Calculated properties

DFT (PBEsol) run on CsCl-type MgAu, neutral Mg monovacancy, 32-atom simulation cell, Mg-rich chemical potentials finished: ΔEf = 1.99 eV
DFT (LDA) run on MoVTe4 (P-6m2), neutral vanadium monovacancy, pure-element reservoirs, 24-atom supercell (remark: doubtful: it includes the strain energy of another functional's geometry) finished: ΔEf = 1.99 eV
SevenNet-0 (machine-learned potential) run on Ba2ZrTiO6 (Amm2), neutral O monovacancy (next to 1 Ti), pure-element reservoirs, 30-atom supercell finished: ΔEf = 5.16 eV
r2SCAN+D3(BJ) run on ordered MoS0.25Se1.75 (Pm), neutral H in an interstitial position, pure-element reservoirs, 24-atom supercell finished: ΔEf = 1.23 eV
DFT (PBEsol) run on ordered Hf0.8Zr0.2C (R-3m), neutral C monovacancy (site 2 of 3), pure-element reservoirs, 30-atom supercell finished: ΔEf = 1.03 eV
PET-MAD-S 1.6 (machine-learned potential) run on 1T-titanium(IV) selenide (P-3m1), neutral F in an interstitial position, pure-element reservoirs, 27-atom supercell (remark: doubtful: it includes the strain energy of another functional's geometry) finished: ΔEf = -1.34 eV
DFT (PBEsol) run on InAl4P3As2 (R3m), neutral Al on the P site (next to 3 Al and 1 In), pure-element reservoirs, 40-atom supercell (remark: doubtful: it includes the strain energy of another functional's geometry) finished: ΔEf = 3.39 eV
PET-OMAD-S (machine-learned potential) run on TiTaCN (R3m), neutral N monovacancy, pure-element reservoirs, 28-atom supercell finished: ΔEf = 2.31 eV
DFT (PBE) run on Ni6InAs (P4/mmm), neutral Ni monovacancy (next to 4 As and 8 Ni), pure-element reservoirs, 32-atom supercell finished: ΔEf = 0.62 eV
revPBE run on ReSTe (I-4m2), neutral S monovacancy, pure-element reservoirs, 24-atom supercell (remark: doubtful: it includes the strain energy of another functional's geometry) finished: ΔEf = 3.16 eV
DFT (PBEsol) run on ThCr2Si2-type LaPd2As2, neutral La interstitial, pure-element reservoirs, 25-atom supercell (remark: doubtful: it includes the strain energy of another functional's geometry) finished: ΔEf = 2.37 eV
PET-OMat-S (machine-learned potential) run on RuCuAg (I4mm), neutral Cu on the Ru site, pure-element reservoirs, 27-atom supercell finished: ΔEf = -1.11 eV
DFT (LDA) run on ordered Zn0.25Cd0.75Te (P-43m), neutral Cd on the Zn site, pure-element reservoirs, 32-atom supercell finished: ΔEf = 0.03 eV
PET-MAD-S 1.6 (machine-learned potential) run on ordered Sn0.25Ge0.125Si0.625 (P-42m), neutral Si interstitial, pure-element reservoirs, 32-atom supercell finished: ΔEf = 3.31 eV
DFT (r2SCAN) run on In7As6Sb (I-4m2), neutral Cu in an interstitial position, pure-element reservoirs, 28-atom supercell (remark: doubtful) finished: ΔEf = 1.66 eV
SevenNet-0 (machine-learned potential) run on Pt10PbSnSi2 (Pmmm), neutral Pt monovacancy (site 4 of 4), pure-element reservoirs, 28-atom supercell finished: ΔEf = 0.70 eV
DFT (r2SCAN) run on Mg3Pt2Al (Fd-3m), neutral Al monovacancy, pure-element reservoirs, 24-atom supercell (remark: doubtful: it includes the strain energy of another functional's geometry) finished: ΔEf = 2.46 eV
MACE-MPA-0 (machine-learned potential) run on IrCo (R-3m), neutral Ir vacancy, under -1.5% of biaxial strain in the (0001) plane ({111} on the underlying cubic axes), 32-atom cell, Ir-rich (remark: not the ground state) finished: ΔEf = 1.75 eV
SevenNet-0 (machine-learned potential) run on ordered Ga0.6Al0.4N (Cm), neutral Ga monovacancy (site 1 of 3), pure-element reservoirs, 30-atom supercell finished: ΔEf = 7.57 eV
DFT (PBE) run on α-trisilicon tetranitride (P31c), neutral Si interstitial, 28-atom simulation cell, N-rich chemical potentials (remark: doubtful) finished: ΔEf = 8.38 eV
PW91 run on Ga6Te3SeS2, neutral Te-on-S antisite in a sheet, 36-atom cell, from the pure elements (remark: doubtful: it includes the strain energy of another functional's geometry) finished: ΔEf = 0.56 eV
DFT (PBEsol) run on BaPd2As2 (P2/m), neutral Ba interstitial, pure-element reservoirs, 30-atom supercell (remark: doubtful) finished: ΔEf = 1.43 eV
MACE-MPA-0 (machine-learned potential) run on monoclinic LiYO2, neutral Li on the Y site, pure-element reservoirs, 32-atom supercell finished: ΔEf = 7.08 eV
PET-OMat-S (machine-learned potential) run on ordered Sn0.2Si0.8C (Cm), neutral C on the Si site (site 1 of 4), pure-element reservoirs, 30-atom supercell finished: ΔEf = 3.75 eV